First-principles data

Compound	Space group	Case	Method	Remark	Strain component in the direction normal to (0001) [%]
rhombohedral Cu4Pt3	R3m	-2% biaxial strain in the (0001) plane	r2SCAN meta-GGA	-	1.881
Sb2Si3S9	P63/m	+1% biaxial strain in the (0001) plane	r²SCAN+D3(BJ)	-	-0.895
rhombohedral Sn2Te3	R-3m	-1.5% biaxial strain in the (0001) plane	rVV10	-	2.042
hexagonal YLaO3	P-6m2	-0.8% biaxial strain in the (0001) plane	HSE06 hybrid DFT	-	0.232
trigonal Mo5WN3	P3m1	+1% biaxial strain in the (0001) plane	r2SCAN meta-GGA	-	-0.797
hexagonal ordered Ga0.5Al0.5Se	P-6m2	-3% biaxial strain in the (0001) plane	HSE06+D3	-	1.496
rhombohedral GeSb2S4	R3m	-0.8% biaxial strain in the (0001) plane	rev-vdW-DF2	-	0.950
rhombohedral BiHfMg2O6	R3	-2.4% biaxial strain in the (0001) plane	r2SCAN meta-GGA	-	2.040
rhombohedral FeV3Nb2	R-3m	+1.6% biaxial strain in the (0001) plane	r2SCAN meta-GGA	-	-1.754
trigonal InSb4Te7	P-3m1	-1.6% biaxial strain in the (0001) plane	r²SCAN+D3(BJ)	-	1.722
D019 GaFe3	-	-1% biaxial strain in the (0001) plane	DFT (PBEsol)	-	0.555
hexagonal Ta2WS4Se2	P-6m2	-4.5% biaxial strain in the (0001) plane	r²SCAN+D3(BJ)	-	0.884
trigonal SnZrSe2Te2	P-3m1	+3% biaxial strain in the (0001) plane	r²SCAN+D3(BJ)	-	-1.876
hexagonal Ir6WTa	P-6m2	-2% biaxial strain in the (0001) plane	r2SCAN meta-GGA	-	1.291
Ta2GaC MAX phase	P63/mmc	-1% biaxial strain in the (0001) plane	r2SCAN meta-GGA	-	0.949
hexagonal ZrO	-	+1.5% biaxial strain in the (0001) plane	r2SCAN meta-GGA	-	-1.076
rhombohedral Ti5Zr2C3N4	R3m	-1.2% biaxial strain in the (0001) plane	r2SCAN meta-GGA	-	0.733
trigonal Mo2WS2Se2Te2	P3m1	-3% biaxial strain in the (0001) plane	r²SCAN+D3(BJ)	-	1.107
rhombohedral Sn5Se6	R-3m	-1% biaxial strain in the (0001) plane	r²SCAN+rVV10	-	1.212
As4Te3	R-3m	+1.6% biaxial strain in the (0001) plane	r2SCAN meta-GGA	-	-2.824
hexagonal Ga3Hf5	P63/mcm	+0.8% biaxial strain in the (0001) plane	r2SCAN meta-GGA	-	-0.465
rhombohedral VGaMn3Se8	R3m	+1% biaxial strain in the (0001) plane	DFT (PBEsol)	doubtful	-0.157
CaB2F8	P-3m1	+0.8% biaxial strain in the (0001) plane	rev-vdW-DF2	-	-1.140
rhombohedral V2Zn3O8	R-3m	-2% biaxial strain in the (0001) plane	HSE06 hybrid DFT	-	1.581